| Formula | Space group | System | Method | Remark | Result |
|---|---|---|---|---|---|
| Ce-doped polar orthorhombic HfO$_{2}$ (Pca2₁) with Ce on 6.25% of cation sites | - | (111) film at -1% biaxial strain, one quasi-random Hf30Ce2O64 cell, uniform polarization reversal with oxygen crossing the cation planes, through Pbcm | DFT-r2SCAN | not checked against measurements | switching barrier 172.5 meV per formula unit; energy of the reversed state relative to the start, with the dopants left in place 2.9 meV per formula unit; spontaneous polarization (half the charge switched along c) 69.7 μC/cm² |
| initially bare Al(100), after adsorbing 25.1 H per nm² | - | 1.27 nm² cell | r2SCAN+rVV10 | a rebuilt layer, which a real surface needn't reach | mean Bader charge before the modification (surface Al bonded to 3 H of the added atoms) 0.00 e; mean Bader charge after the modification (surface Al bonded to 3 H of the added atoms) 1.36 e; mean length of the intact back bonds to Al before the modification (surface Al bonded to 3 H of the added atoms) 2.840 Å; mean length of the intact back bonds to Al after the modification (surface Al bonded to 3 H of the added atoms) 2.922 Å |
| Ti$_{5}$Si$_{3}$ | P6$_{3}$/mcm, hexagonal | Mo incorporated on the Si sublattice (MoSi) | DFT-r2SCAN | not checked against measurements | solution energy (against bulk Mo and bulk Si) 3.20 eV |
| H-passivated Si$_{0.5}$Ge$_{0.5}$(100)-2×1 (1 H/dimer atom) at an added O coverage of 6.5 atoms nm⁻² | - | reaction 1/2 O2(g) → O(surface), 1.23 nm² cell | rev-vdW-DF2//r2SCAN+rVV10 | r2SCAN+rVV10 missed its lab check on metals; a rebuilt layer, which a real surface needn't reach; one random arrangement of the alloy | mean reaction energy (from zero up to this coverage) -3.65 eV; mean reaction energy (from 3.3 per nm² up to this coverage) -3.65 eV |
| Gd-doped tetragonal (P42/nmc) ZrO$_{2}$ with Gd on 6.25% of cation sites and compensating vacancies on 1.56% of O sites | - | clamped to the polar phase's (111) plane at -3% biaxial strain, in its own lowest orientation, one quasi-random Zr30Gd2O63 cell | r2SCAN+rVV10 | not checked against measurements; the tetragonal cell is distorted, and is tetragonal only on average | shortest edge of the pseudocubic cell 5.117 Å; middle edge of the pseudocubic cell 5.134 Å; longest edge of the pseudocubic cell 5.256 Å |
| H$_{3}$O⁺-assisted Si–N bond scission by HF in water at a corner Si(NH$_{2}$)-NH unit of the silicon nitride cage cluster Si$_{4}$(NH)$_{6}$ with its remaining corners capped by H | - | 3 further explicit waters, etchant at 1 mol/L, its parts already together, direct path with no adduct | PBE0-D3(BJ)/SMD//B3LYP-D4 | this method missed its lab check; the change with temperature is unreliable; ωB97M-V's Si-N barriers are far below those from measured etch rates | log10 of the Eyring rate per bond in s⁻¹ (80 °C, 1 mol/L of preassociated etchant) 9.8 |
| ZrO$_{2}$:Mn (9.38 cat%) in the monoclinic P21/c phase with compensating V_O on 4.69% of sites | - | stress-free, one quasi-random Zr29Mn3O61 cell | r2SCAN+rVV10 | - | effective coordination number of Mn 5.3; mean bond length of Mn 2.140 Å; effective coordination number of Zr 6.5; mean bond length of Zr 2.132 Å; effective coordination number of O 3.4; mean bond length of O 2.134 Å |
| hydroxylated monoclinic ZrO2(-111), with 4.5 bridging OH per nm² | - | C atom (in CHO2; bonded to H and 2 O) of reacted HCOOH (split into CHO2 (on Zr) and H (on O)), coverage 0.75 per nm² | HSE06 ΔSCF on r2SCAN+rVV10 geometries | its lab check passed, but had no case like this; other products may be lower; less sure, as electrons probably drifted into a level that the hole pulls down | core-level C 1s binding energy (from the vacuum level of the adsorbate-free surface, calibrated to one measured line) 293.93 eV |
| 2H-MoSe$_{2}$ | P6$_{3}$/mmc, hexagonal | Sn incorporated on the Se sublattice (SnSe) | r2SCAN+rVV10 | the spin is unsure | unpaired electrons (charge 0) 2; unpaired electrons (charge -1) 1; unpaired electrons (charge -2) 0.0; local moment on the Sn atom (charge 0, in its PAW sphere) 0.18 μB; local moment on the Sn atom (charge -1, in its PAW sphere) 0.10 μB |
| otherwise H-terminated Si(111) | - | reaction BCl3(g) → BCl2* + Cl* (dissociative adsorption) at two neighbouring top atoms (bare Si and bare Si), 1.15 nm² cell | r2SCAN+rVV10 | - | zero-point correction to the reaction energy (from the separated reactants to the product) 0.03 eV |
| L21 InPd$_{2}$Y | - | r2SCAN structure | DFT-PBEsol | the lattice has imaginary phonons at 295 K in one or more functionals | product ρλ of resistivity and mean free path (constant mean free path) 10.5 ×10⁻¹⁶ Ω m² |
| gaseous PbOF2⁻ | - | doublet, anion of: difluorooxolead | ωB97X-D3(BJ) | - | zero-point energy 0.107 eV |
| amorphous InGaZnO4 | - | Ga atom (bonded to 4 O; 3.73 Å from the defect) at an O vacancy holding one H (charge -1; as H on metal; the missing O was bonded to 2 In, 1 Ga and 1 Zn; nearest metals Zn at 1.6 Å, Ga at 2.2 Å, In at 2.4 Å, Ga at 3.1 Å and In at 3.3 Å) | DFT-r2SCAN | not checked against measurements; a learned potential made the glass; metals trap two of the electrons, and in HSE06 such forms are almost never as stable as charge +1; without the cell's charged background, about 0.2 eV higher per unit of positive charge; with the core hole its sign may differ | initial-state Ga 1s binding-energy shift (relative to its element's mean in the defect-free film) 0.14 eV; initial-state Ga 1s binding-energy shift (relative to the same atom without the defect) 0.04 eV |
| La2B3Cl | P-6m2 | r2SCAN structure | LAK | - | product ρλ of resistivity and mean free path (constant mean free path, along a) 47.2 ×10⁻¹⁶ Ω m²; product ρλ of resistivity and mean free path (constant mean free path, along c) 34.1 ×10⁻¹⁶ Ω m²; product ρλ of resistivity and mean free path (constant mean free path, from the conductivity's mean over directions) 41.8 ×10⁻¹⁶ Ω m² |
| the reaction SiHCl* → SiCl* + H* on Co/Si-terminated CoSi2(110) | - | - | RPBE//rev-vdW-DF2 | the top lies below the separated reactants or products | activation barrier from the adsorbed reactant -0.03 eV |
| Ti | P63/mmc | randomly placed Si atoms on Ti sites, 6.2 per 100 lattice sites | DFT-PBEsol | - | root-mean-square displacement of the atoms from their lattice sites 0.11 Å; largest principal strain against the perfect crystal at equal volume (in any cell, uncertain by up to 2 points) 0.5 % |
| O vacancy decorated with NH near the interface of amorphous Al$_{2}$O$_{3}$ on amorphous InGaZn$_{4}$O$_{7}$ | - | 0.1 Å into the amorphous Al2O3 from interface 1 | TASK | one site in one model; the passivant doesn't stay bonded at the defect; includes a wider rearrangement of the stack; the same calculation in HSE06 missed its lab check | transition level above valence band of amorphous InGaZn4O7 (+2/0) 0.50 eV |
| production of PF$_{3}$⁻ plus Ni(CO) by dissociative attachment of a free electron to vapor-phase Ni(CO)(PF$_{3}$) | - | - | B2GP-PLYP-D3(BJ)//ωB97X-D3(BJ) | not checked against measurements | thermochemical threshold energy at 0 K 2.11 eV |
| CoSi | P213 | free-standing 0.66 nm thick (100) film, 12 atomic layers, both faces Co/Si-terminated and cut 0.87 Å above the next Co/Si layer, with 5.2 F atoms/nm² adsorbed in an ordered layer on the top face | RPBE on rescaled r2SCAN geometries | functionals differ widely on its moments | largest atomic magnetic moment 0.31 μB; lowest atomic magnetic moment (negative if opposed to the largest) -0.12 μB; net sum of the atomic magnetic moments (per 13-atom cell) 1.02 μB |
| CO$_{2}$ adsorbed on Rh(111) with a precoverage of 6.0 CO nm⁻² | - | 1.01 nm² cell | rev-vdW-DF2 | this method missed its lab check on clean surfaces | adsorption energy (negative if bound) -0.31 eV; change in adsorption energy from the clean surface (positive if weaker) -0.14 eV |
| 4H-SiC | - | W incorporated on the Si sublattice (WSi), 4H polytype, quasi-cubic (k) Si site, neutral, 2 unpaired electrons, 1e20 defects/cm³, 300 K, relaxation-time approximation | HSE06 (partly with r2SCAN force constants) + T-matrix and Boltzmann transport | the same calculation in r2SCAN missed its lab check; leaves out scattering by the defect's spin or reorientation; from a small supercell, whose images affect the defect strongly | phonon frequency (below which 50% of the heat is carried) 6.3 THz; phonon mean free path (below which 50% of the heat is carried) 87 nm |
| the gas-phase dissociation PH2(OiPr) → PH(OiPr) + H | - | - | CCSD(T)//ωB97X-D3(BJ) | not checked against measurements | bond dissociation energy at 0 K 3.26 eV |
| pair of neutral Ge and Ag atoms in vacuum | - | lowest electronic state found, classical scattering by the repulsive part of the potential, by centre-of-mass energy | scalar-relativistic PBE0 | not checked against measurements | momentum-transfer cross section (at 100 eV) 4.41 Å²; momentum-transfer cross section (at 300 eV) 2.87 Å²; momentum-transfer cross section (at 1000 eV) 1.56 Å²; momentum-transfer cross section (at 3000 eV) 0.826 Å² |
| bare C54-TiSi2(001) | - | N atom (bonded to 3 C, and to Ti of the surface) of intact adsorbed NMe3, coverage 0.64 per nm² | r2SCAN ΔSCF on r2SCAN+rVV10 geometries | not checked against measurements; the thin slab distorts; the surface is metastable, as it has a lower form | core-level N 1s binding-energy shift (relative to N bonded to 3 C in gaseous NMe3, after adding the adsorbate-free surface's work function) -0.22 eV; initial-state part of the N 1s shift (relative to N bonded to 3 C in gaseous NMe3, after adding the adsorbate-free surface's work function) 2.08 eV; final-state (screening) part of the N 1s shift (relative to N bonded to 3 C in gaseous NMe3, after adding the adsorbate-free surface's work function) -2.30 eV |
| dual cation-doped m-HfO$_{2}$ (P21/c) with Al on 6.25% and Y on 6.25% of cation sites and charge-compensating vacancies on 3.12% of O sites | - | stress-free, one quasi-random Hf28Al2Y2O62 cell | DFT-PBEsol | not checked against measurements | calculated band gap (counting any defect levels) 3.77 eV |
| CCHCHO(ads) → CHCHC(ads) + O(ads) on the Ir(111) surface | - | - | rev-vdW-DF2 | not checked against measurements | reaction energy (each species adsorbed separately) 0.27 eV |
| gaseous Rh(C2H4)Cp | - | - | ωB97M-V//ωB97X-D3(BJ) | - | ground-state spin multiplicity 1 |
| amorphous In-Ga-Zn oxide (In:Ga:Zn = 2:1:3) | - | O atom (bonded to 1 In, 1 Ga and 1 Zn; 2.49 Å from the defect) at interstitial H (charge -1; as H on metal; nearest metals Ga at 1.7 Å, Zn at 2.0 Å, Zn at 2.4 Å, Zn at 2.8 Å and Zn at 3.2 Å) | LAK on r2SCAN geometries | such values missed their lab check; a learned potential made the glass; usually not the lowest form at this charge | quadrupole coupling C_Q of ¹⁷O 5.36 MHz |
| the reaction SiCl2OC(CH3)(CHC(CH3)(O))* → SiClOC(CH3)(CHC(CH3)(O))* + Cl* on Si-terminated PtSi(011) (axes b < a < c) | - | - | RPBE//rev-vdW-DF2 | not checked against measurements | reaction energy (each species adsorbed separately) -0.32 eV |
| corundum (Al$_{2}$O$_{3}$) | - | pair made of a missing O atom and N incorporated on the O sublattice (VO–NO), charge 0, spin 1/2, about C1 symmetry, nucleus: Al with 5 O at 1.87 to 2.04 Å and 1 N at 1.88 Å, 5.76 Å from the atom with the most spin | DD-PBE0 on HSE06 geometries | the isotropic part lacks core polarization | isotropic ²⁷Al hyperfine coupling a 25.6 MHz; axial ²⁷Al hyperfine coupling b (A∥ = a + 2b) 1.60 MHz |
| atomic W overlayer on the Si-terminated (112) plane of WSi$_{2}$ with tetragonal crystal structure | - | 1.24 nm² cell | rev-vdW-DF2 | not checked against measurements; the surface itself rearranges; at best metastable in rev-vdW-DF2; lies above a mixture of thinner and denser layers in rev-vdW-DF2 | mean formation energy per adsorbate (6.4 per nm², against W(s)) 1.10 eV |
| gas-phase reaction HfCp(NMe2)3 → Hf(NMe2)3 + Cp | - | - | a collision-limit estimate on PBE0-D3(BJ) | not checked against measurements | log10 of an upper bound on the high-pressure rate constant in s⁻¹ (200 °C) -24.2; log10 of an upper bound on the high-pressure rate constant in s⁻¹ (300 °C) -16.5; log10 of an upper bound on the high-pressure rate constant in s⁻¹ (400 °C) -11.0 |